Simulation summary

Li2Cr3(P2O7)2 in P-1 / r²SCAN+U shifted to the HSE06 gap / refractive index n (λ → ∞) 1.66 / high-frequency dielectric constant ε_∞ 2.75 / RI at 589 nm 1.67 / long-wavelength Δn 0.046 / double refraction for 589 nm light 0.048 / Abbe number (ν_d) 64
K₃ClF₆ in #14 / r²SCAN shifted to the HSE06 gap / refractive index n (λ → ∞) 1.51 / high-frequency dielectric constant ε_∞ 2.28 / RI at 589 nm 1.53 / long-wavelength Δn 0.218 / double refraction for 589 nm light 0.237 / Abbe number (ν_d) 34
NaLiSr2Br6 in R3 / r²SCAN+rVV10 shifted to the HSE06 gap / refractive index n (λ → ∞) 1.74 / high-frequency dielectric constant ε_∞ 3.02 / RI at 589 nm 1.77 / long-wavelength Δn 0.011 / double refraction for 589 nm light 0.012 / Abbe number (ν_d) 36
C13H17N3O in Cc / r²SCAN+rVV10 shifted to the HSE06 gap / refractive index n (λ → ∞) 1.64 / high-frequency dielectric constant ε_∞ 2.69 / RI at 589 nm 1.66 / long-wavelength Δn 0.119 / double refraction for 589 nm light 0.128 / Abbe number (ν_d) 58
Sr3MoN4 in Pbca / r²SCAN shifted to the HSE06 gap / refractive index n (λ → ∞) 2.29 / high-frequency dielectric constant ε_∞ 5.25 / RI at 589 nm 2.42 / long-wavelength Δn 0.050 / double refraction for 589 nm light 0.059 / Abbe number (ν_d) 13
Cs₂Ag₂MgBr₆ in #166 / r²SCAN+rVV10 shifted to the HSE06 gap / refractive index n (λ → ∞) 1.85 / high-frequency dielectric constant ε_∞ 3.41 / RI at 589 nm 1.90 / long-wavelength Δn 0.078 / double refraction for 589 nm light 0.099 / Abbe number (ν_d) 20
LiBaB₃S₆ in #9 / r²SCAN shifted to the HSE06 gap / refractive index n (λ → ∞) 2.05 / high-frequency dielectric constant ε_∞ 4.21 / RI at 589 nm 2.13 / long-wavelength Δn 0.354 / double refraction for 589 nm light 0.410 / Abbe number (ν_d) 18
Tl₂HfI₄Cl₂ in #12 / r²SCAN+rVV10 shifted to the HSE06 gap / refractive index n (λ → ∞) 2.28 / high-frequency dielectric constant ε_∞ 5.19 / RI at 589 nm 2.42 / long-wavelength Δn 0.075 / double refraction for 589 nm light 0.107 / Abbe number (ν_d) 11
CsYCo₂Br₈ in #12 / r²SCAN+U+rVV10 shifted to the HSE06 gap / refractive index n (λ → ∞) 1.80 / high-frequency dielectric constant ε_∞ 3.24 / RI at 589 nm 1.84 / long-wavelength Δn 0.040 / double refraction for 589 nm light 0.046 / Abbe number (ν_d) 26
α-BaCu₄S₃ / r²SCAN shifted to the HSE06 gap / refractive index n (λ → ∞) 2.79 / high-frequency dielectric constant ε_∞ 7.76 / RI at 589 nm 3.22 / long-wavelength Δn 0.176 / double refraction for 589 nm light 0.323 / energy at which direct absorption first reaches 1 per micrometre 2.10 eV
GeVO₄ in #82 / r²SCAN+U shifted to the HSE06 gap / refractive index n (λ → ∞) 1.71 / high-frequency dielectric constant ε_∞ 2.92 / RI at 589 nm 1.76 / long-wavelength Δn 0.002 / double refraction for 589 nm light 0.003 / Abbe number (ν_d) 17
Ba7Ir(BO3)6 in R-3 / r²SCAN shifted to the HSE06 gap / refractive index n (λ → ∞) 1.82 / high-frequency dielectric constant ε_∞ 3.30 / RI at 589 nm 1.87 / long-wavelength Δn 0.047 / double refraction for 589 nm light 0.088 / energy at which direct absorption first reaches 1 per micrometre 2.71 eV
SrAu₂GeS₄ in #23 / r²SCAN+rVV10 shifted to the HSE06 gap / refractive index n (λ → ∞) 2.55 / high-frequency dielectric constant ε_∞ 6.49 / RI at 589 nm 2.74 / long-wavelength Δn 0.175 / double refraction for 589 nm light 0.180 / energy at which direct absorption first reaches 1 per micrometre 2.81 eV
BaBeF₄ in #62 / r²SCAN shifted to the HSE06 gap / refractive index n (λ → ∞) 1.47 / high-frequency dielectric constant ε_∞ 2.17 / RI at 589 nm 1.48 / long-wavelength Δn 0.010 / double refraction for 589 nm light 0.010 / Abbe number (ν_d) 110 [measured: BaBeF4 (phase not stated): refractive index = 1.456 (at 589 nm, middle principal value)]
Tl₂PtF₅ in #71 / r²SCAN shifted to the HSE06 gap / refractive index n (λ → ∞) 2.17 / high-frequency dielectric constant ε_∞ 4.71 / RI at 589 nm 2.67 / long-wavelength Δn 0.920 / double refraction for 589 nm light 1.960 / energy at which direct absorption first reaches 1 per micrometre 2.59 eV
K₂CdHfS₄ in #10 / r²SCAN shifted to the HSE06 gap / refractive index n (λ → ∞) 2.34 / high-frequency dielectric constant ε_∞ 5.47 / RI at 589 nm 2.55 / long-wavelength Δn 0.209 / double refraction for 589 nm light 0.416 / energy at which direct absorption first reaches 1 per micrometre 2.12 eV